{"compound": "Mn6Fe3Co2Ni", "space_group": "Cc", "method": "MEAM (force field)", "polycrystalline transverse sound velocity [km s⁻¹]": 2.499, "elastic Debye temperature θ_D [K]": 367.9}